Formula	Space group	Case	Method	Remark	Result
gaseous [InH3]2	-	name: indium trihydride dimer	binary-encounter-Bethe (BEB) theory on G0W0 levels//ωB97X-D3(BJ)	this method missed its lab check	peak total electron-impact ionization cross section 11.1 Å²
clean Ir(111) surface	-	N atom (bonded to 2 C and Al) of intact adsorbed Al(NMe2)3, areal coverage of 0.98 per square nanometer	r2SCAN on r2SCAN+rVV10 geometries	-	Bader charge of N (ground state) -1.48 e; Bader charge of N (with the core hole, counting its charge) -1.28 e; adsorbate's gain of Bader electrons with the core hole (which overstates the charge transfer) 0.51
subsurface oxygen occupying an interstitial position in Sc-terminated ScSi(010)	-	lattice axes ordered c < a < b, 1.7 O/nm², most favourable site in the top 2.15 Å	rev-vdW-DF2	run without spin, though it may be magnetic	vibrational frequency of O in the fixed host (lowest of three modes) 317 cm⁻¹; vibrational frequency of O in the fixed host (middle of three modes) 466 cm⁻¹; vibrational frequency of O in the fixed host (highest of three modes) 582 cm⁻¹
amorphous InGaZnO_x (In/Ga/Zn molar ratio 2/1/3)	-	O atom (bonded to 1 In, 1 Ga and 2 Zn; 3.19 Å from the defect) at an O vacancy holding one H (charge +1; as H on metal; the missing O was bonded to 3 In and 1 Zn; nearest metals In at 2.0 Å, Zn at 2.3 Å, In at 2.4 Å, In at 2.5 Å and Zn at 2.8 Å)	HSE06 on r2SCAN geometries	such values missed their lab check; a learned potential made the glass; the sign means little, as η is near 1	quadrupole coupling C_Q of ¹⁷O 3.13 MHz
Ru(0001), with a quarter layer of O in hcp hollows (2×2)	-	N atom (in C8H20N2Si; bonded to 2 C and Si, and to Ru of the surface) of reacted SiH2(NEt2)2 (split into C8H20N2Si (on O and Ru) and 2 × H (on Ru)), coverage 0.57 per nm²	PBEsol ΔSCF on r2SCAN+rVV10 geometries	its lab check passed, but had no case like this; other products may be lower	core-level N 1s binding energy (from the Fermi level, calibrated to one measured line) 398.67 eV
amorphous indium-gallium oxide (2:1 In:Ga)	-	O atom (bonded to 2 In and 1 Ga; 2.94 Å from the defect) at an O vacancy (charge +2; the missing O was bonded to 2 In and 1 Ga; nearest metals Ga at 2.0 Å, In at 2.0 Å, In at 2.5 Å, In at 3.4 Å and In at 3.4 Å)	r2SCAN meta-GGA	such values missed their lab check; a learned potential made the glass	quadrupole coupling C_Q of ¹⁷O 4.95 MHz; field-gradient asymmetry η 0.61
amorphous indium-zinc oxide (2:1 In:Zn)	-	O atom (bonded to 2 In and 1 Zn; to 3 In and 1 Zn without the defect; 3.12 Å from the defect) at interstitial H (charge +1; as a hydroxyl; nearest metals In at 2.5 Å, In at 2.6 Å, Zn at 2.7 Å, In at 2.8 Å and Zn at 2.9 Å)	LAK on r2SCAN geometries	such values missed their lab check; a learned potential made the glass	quadrupole coupling C_Q of ¹⁷O 2.45 MHz
Si–O bond cleavage in Si(OSiH3)(OH)2-OSiH3 (a cluster model of SiO2) by HF2⁻ in aqueous solution	-	6 additional explicit water molecules, 1 M etchant, associative mechanism	r2SCAN-D4/SMD//B3LYP-D4	this method missed its lab check	Gibbs energy barrier at 25 °C (largest rise from the reactants or any minimum reached first) 35.1 kJ/mol; log10 of the Eyring rate per bond in s⁻¹ (25 °C, 1 mol/L of etchant) 6.6
a bilayer of WSiGeN4 (N-Ge-N-W-N-Si-N from the bottom) on WSiGeN4 (N-Si-N-W-N-Ge-N from the bottom) in AbBcBbA CbBaBbC stacking	-	sites lettered from the bottom, anions in capitals	optB86b-vdW	not checked against measurements	valence band maximum relative to the vacuum above -5.068 eV; conduction band minimum relative to the vacuum above -3.496 eV
2H-decorated Si vacancy near the HfO2/Si(001) interface	-	distance from interface 1 3.1 Å, within Si, upper (001) face adjoining HfO2	HSE06 hybrid DFT	one site in one model; includes a wider rearrangement of the stack; its rebonding leaves an atom further out short of a bond; not checked against measurements	passivation reaction energy (negative if exothermic) exchanging atoms with H2 molecules (Fermi level at mid-gap of Si) -0.92 eV
cubic BN	-	Cu-on-B substitution, q = +1, S = 3/2, approximately T_d symmetry	PBEsol on HSE06 geometries	-	net spin on all the B atoms 0.11 electrons; net spin on all the Cu atoms 0.78 electrons; net spin on all the N atoms 2.11 electrons
MgO	-	Ni-on-Mg substitution, charge +1, spin 1/2, about D4h symmetry, nucleus: Mg with 6 O at 2.07 to 2.31 Å, 4.25 Å from the atom with the most spin, mean of 4 alike	r2SCAN on HSE06 geometries	-	quadrupole coupling eQVzz/h of ²⁵Mg 6.97 MHz; net spin on the atom (in its Voronoi cell) 0.001 electrons
C-type Y2O3	-	Zr–F complex (Zr_Y–F_O), charge state 0, at the Y site coordinated by 6 O at 2.25–2.33 Å	r2SCAN meta-GGA	-	Bader charge of O (one atom 4.7 Å from the defect's centre) -1.46 e; Bader charge of O (one atom 4.9 Å from the defect's centre) -1.46 e; Bader charge of Y (one atom 4.9 Å from the defect's centre) 2.11 e; Bader charge of O (one atom 5.5 Å from the defect's centre) -1.46 e
zircon (ZrSiO4)	-	N–La complex (N_O–La_Zr), charge-state-specific ground-state geometry	DD-r2SCAN	the spin is unsure; the supercell may bias an open shell's anisotropy; not checked against measurements	slope of the formation energy with tensile biaxial strain in the (001) plane (charge 0) -409 meV/%; slope of the formation energy with tensile strain under uniaxial stress along [100] (charge 0, minimum over orientations) -231 meV/%; slope of the formation energy with tensile strain under uniaxial stress along [100] (charge 0, maximum over orientations) -158 meV/%
amorphous In-Ga-Zn oxide (In:Ga:Zn = 3:2:1)	-	Ga atom (with a share of the trapped electrons; neighbours O at 1.88, 1.91 and 1.94 Å; nearest metal Ga at 2.38 Å; 1.73 Å from the defect) at an O vacancy holding one H (charge -1; as H on metal; the missing O was bonded to 2 In and 2 Ga; nearest metals Ga at 1.6 Å, Ga at 1.7 Å, In at 2.5 Å, In at 2.9 Å and In at 3.5 Å)	r2SCAN ΔSCF	not checked against measurements; a learned potential made the glass; metals trap two of the electrons, and in HSE06 such forms are almost never as stable as charge +1; includes a lasting rearrangement of the glass; without the cell's charged background, about 0.2 eV higher per unit of positive charge	core-level Ga 2p binding-energy shift (relative to its element's mean in the defect-free film) -0.31 eV
α-Al2O3	R-3c	Zn–N complex (Zn_Al–N_O), spin-1 center in the 0 charge state, symmetry close to C1	PBEsol on HSE06 geometries	such values missed their lab check; not corrected for spin contamination	zero-field splitting D (spin-spin part only) 30372 MHz; size of the zero-field splitting E (spin-spin part only) 545 MHz
Si(100)-(2×1), with one H on each dimer atom	-	reaction Si-H* + AlMeCl2 → Si-AlCl2* + CH4 (ligand exchange on a hydrogen-ended surface), 1.18 nm² cell	RPBE//r2SCAN+rVV10	not checked against measurements	adsorption energy before reaction (negative if bound) 0.13 eV; reaction energy (from the separated reactants to the separated products) -0.32 eV; reaction energy (from the separated reactants to the adsorbed products, before desorption) -0.11 eV; desorption energy of the gaseous product -0.21 eV
α-quartz SiO2	P3_221	Tc-on-Si substitution, μ_tot(q = +2) = 1 μB, μ_tot(q = +1) = 2 μB	HSE06 hybrid DFT	-	transition level above valence band (+2/+1) 0.68 eV; transition level below conduction band (+2/+1) 7.14 eV
initially bare Au(100), after adsorbing 8.9 I per nm²	-	reaction HI(g) → I(surface) + 1/2 H2(g), 1.34 nm² cell	rev-vdW-DF2//r2SCAN+rVV10	r2SCAN+rVV10 missed its lab check; a rebuilt layer, which a real surface needn't reach	mean reaction energy (from zero up to this coverage) -0.83 eV
amorphous InGaZnO4 with 6.9 OH per nm²	-	Cl atom (in Cl2HHfO; bonded to Hf; accepting an H bond from O; one of 2 alike) of the adsorbed product of the step O-HfCl3* + H2O → O-HfCl2(OH)* + HCl (earlier: HfCl4 binds at O-H and loses Cl as HCl), coverage 0.86 per nm²	r2SCAN on r2SCAN+rVV10 geometries	one small patch, and a learned potential made the glass; the surface is metastable, as it has a lower form; the product may have lower forms	Bader charge of Cl (ground state) -0.72 e; Bader charge of Cl (with the core hole, counting its charge) 0.03 e; adsorbate's gain of Bader electrons with the core hole (which overstates the charge transfer) 0.20; range of the initial-state Cl 2p3/2 shifts over the like atoms (highest less lowest) 0.20 eV
the aqueous cleavage of the Si-F bond of Si(OH)3-F by OH⁻	-	6 further explicit waters, etchant at 1 mol/L, associative path	r2SCAN-D4/SMD//B3LYP-D4	this method missed its lab check; the change with temperature is unreliable	log10 of the Eyring rate per bond in s⁻¹ (80 °C, 1 mol/L of etchant) 4.6
amorphous SiOCN with 11% H (modelled as Si40O40N18C10H14)	-	reaction Si-O + CH3OH → Si-OCH3 + H-O of one molecule with one Si-O bond, at one 1.62 Å bond picked as typical, with the attacked Si bonded to 2 O and 2 N, and the leaving O to 2 Si at an angle of 130° to the bond	r2SCAN+rVV10	the glass is a bond-switching model	calculated gap of the cell at Γ (before the molecule comes) 4.34 eV; calculated gap of the cell at Γ (with the molecule beside it, before it reacts) 4.37 eV; calculated gap of the cell at Γ (at the transition state) 4.16 eV; calculated gap of the cell at Γ (in the product) 4.48 eV
gaseous Fe(CO)4(N2)	-	name: tetracarbonyl(dinitrogen)iron	ωB97M-V//ωB97X-D3(BJ)	not checked against measurements; far from the other functionals; the double hybrid and the other functionals disagree	adiabatic ionization energy 6.90 eV
non-crystalline Ga2O3	-	O atom (bonded to 3 Ga at 1.85 to 1.95 Å) (the 2nd highest in coupling of 3 such), defect-free, melt-quenched sample 6	HSE06 on r2SCAN geometries	such values missed their lab check; a learned potential made the glass	quadrupole coupling C_Q of ¹⁷O 5.67 MHz